DFT results

## VPd₇ (#139), (110) biaxial strain, ε = +1%
DFT-PBEsol results
atomic volume: 14.4 A^3/atom

## Sr2SiCN4 (C2/m), -2.4% biaxial strain in the (001) plane
MACE-MPA-0 (machine-learned potential) results
atomic volume: 18.9 A^3/atom

## Y₂Cu₃RhB₄C₂ (#21)
DFT-r2SCAN results
atomic volume: 11.7 A^3/atom

## HfTiGe₂O₈ (#44)
DFT-HSE06 results
atomic volume: 10.3 A^3/atom

## Pd₃Cd (#194)
r2SCAN+rVV10 results
atomic volume: 15.7 A^3/atom

## NOBrF₄ (#108), pressure: 1 GPa
r2SCAN+D3(BJ) results
atomic volume: 13.8 A^3/atom

## Fe₃Pd₃Mn₂ (#47)
DFT-r2SCAN results
remark: not the ground state
atomic volume: 14.1 A^3/atom

## ScPd₂Ga₇ (#139)
SevenNet-0 (machine-learned potential) results
atomic volume: 17.8 A^3/atom

## ScSiSe3 (Cmc21)
r2SCAN+rVV10 results
atomic volume: 23.2 A^3/atom

## Co₃Ni₃Al₅Ge (#35)
DFT-PBEsol results
atomic volume: 11.6 A^3/atom

## RhRu₆Pt (#187)
DFT-PBEsol results
atomic volume: 13.5 A^3/atom

## PdAuSi₄ (#123)
PET-OMat-S (machine-learned potential) results
atomic volume: 17.4 A^3/atom